First-principles data

According to GGA-PBEsol, D022 tantalum trialuminide [No. 139] (remark: doubtful: differences from other cells or methods may come from unequal k-meshes, smearings or other settings; without LO-TO splitting) has an ω_max(Γ) of 360 1/cm.